HfGeO4 (space group I-4m2) / r²SCAN+rVV10 (remark: doubtful: it includes the strain energy of another functional's geometry) / E_form -2.82 eV/atom
CrV2TiN4 (space group Cmmm) / PET-OMat-S (machine-learned potential) (remark: without LO-TO splitting) / ω_max(Γ) 606 cm^-1
Na2SnF6 (space group P-31m) / mTASK / calculated electronic band gap 8.63 eV
WC-type TaN / r²SCAN+SOC / calculated electronic band gap 0.00 eV [observed: TaN (ε, hexagonal, P-62m): band gap = 0 eV (a metal, no gap)]
SnZr2 (space group P4/nmm), on the lattice of Zr2Ge / PET-MAD-S 1.6 (machine-learned potential) / modulus of rigidity (Hill average) 30.23 GPa / aggregate Young's modulus Y (VRH) 85.15 GPa / elastic stiffness coefficient c11 164.0 GPa / elastic stiffness coefficient c12 158.8 GPa / elastic stiffness coefficient c13 118.1 GPa / elastic stiffness coefficient c33 293.0 GPa
FeRh2Sr2 (space group Immm) / DFT-LDA (remark: not the ground state) / D(E) averaged from about 0.2 eV below to about 0.2 eV above EF 0.973 states/eV per atom / spin polarization near EF -39.24 % / maximum site-projected spin moment 2.741 μ_B
Sn4PbS5 (space group R-3m), +2.4% uniaxial strain along [0001] / mBEEF / atomic volume 25.3 Å³ per atom
MoPt2 (space group Immm), +2% biaxial strain in the (010) plane / SevenNet-l3i5 (machine-learned potential) / energy relative to the unstrained structure 7.762 meV per atom / mean biaxial stress (tension positive) 3.793 GPa
fcc Cu / DFT (PBEsol) / elastic stiffness coefficient c44 91.92 GPa / Poisson's ratio (Hill) 0.341 / polycrystalline longitudinal sound velocity 5.110 km s⁻¹ / S-wave velocity of the polycrystalline material 2.513 km s⁻¹ / elastic Debye temperature θD 373.7 K [observed: C44 = 75.4 GPa (fcc), Poisson's ratio = 0.326, longitudinal speed of sound = 4660 m/s (sheet, grade M-1, acoustic wave velocities), transverse speed of sound = 2325 m/s (298 K, annealed), Debye temperature = 310 K (fcc, X-ray diffraction)]
spinel CdY2S4 (space group Fd-3m) / r2SCAN meta-GGA / D_calc 3.905 g/cm³ / average nearest-neighbor distance ⟨dNN⟩ 2.619 Å / lattice constant a 11.25 Å / average distance from the Y site to its 6 nearest neighbors 2.736 Å [observed: density = 3.94 g/cm³ (spinel, X-ray density), a = 11.196 Å (spinel)]
AlPtMn (space group P6_3/mmc) / BEEF-vdW / E_form -0.65 eV/atom
Ga4ScY3O12 (space group Pm) / rev-vdW-DF2 / hole effective mass (harmonic mean over directions) 1.243 m_e
Al3CoTi4 (space group Cm), -1% biaxial strain in the (001) plane / HSE06 hybrid DFT / calculated electronic band gap 0.00 eV
C5BCl2MnO5 (space group Fdd2), at 1 GPa / HSE06+D3 / longest O bond length in the first coordination shell 1.142 Å / relative change in volume ΔV/V0 -8.617 %
La2PdPtGe2N2 (space group P-4m2) / PET-OMat-S (machine-learned potential) / elastic stiffness coefficient c44 65.01 GPa / Poisson's ratio (Hill) 0.346
SnPdHf6 (space group P3), on the lattice of Ti6PdSn / DFT (PBEsol) / D(E) averaged from about 0.4 eV below to about 0.4 eV above EF 0.677 states/eV per atom
IrLa6O12 (space group R-3), +3% biaxial strain in the (0001) plane / r2SCAN meta-GGA / lattice constant a 10.61 Å / c-axis lattice parameter 9.689 Å / D_calc 6.421 g/cm³ / average nearest-neighbor distance ⟨dNN⟩ 2.223 Å / min. La–1NN distance 2.368 Å / longest La bond length in the first coordination shell 2.867 Å
C15 ZrCr2 (space group Fd-3m) / DFT (PBEsol) / Poisson's ratio (Hill) 0.371 / polycrystalline longitudinal sound velocity 6.005 km s⁻¹ / S-wave velocity of the polycrystalline material 2.718 km s⁻¹ / elastic Debye temperature θD 373.6 K
MgHgSeTe (space group Pmm2), on the lattice of CdHgSeTe / DFT (PBEsol) / hole effective mass (harmonic mean over directions) 0.122 m_e
NbTi2Ge2 (space group P4/mbm) / rev-vdW-DF2 (remark: doubtful: it includes the strain energy of another functional's geometry) / E_form -0.57 eV/atom
Y4PtAl3 (space group Pmm2), -4.5% biaxial strain in the (010) plane, other dimensions held / DFT (PBEsol) / D(E) averaged from about 0.2 eV below to about 0.2 eV above EF 0.870 states/eV per atom / energy relative to the unstrained structure 53.26 meV per atom / mean biaxial stress (tension positive) -8.891 GPa
ordered In0.125Al0.875As0.875P0.125 (space group Cm), at 4 GPa / r2SCAN meta-GGA / longest Al bond length in the first coordination shell 2.441 Å / relative change in volume ΔV/V0 -4.673 %
Cu6SnGe (space group P4/mmm) / vdW-DF / D(E) averaged from about 0.2 eV below to about 0.2 eV above EF 0.315 states/eV per atom
NbTaCa4O9 (space group P3c1) / r2SCAN meta-GGA / atomic volume 13.5 Å³ per atom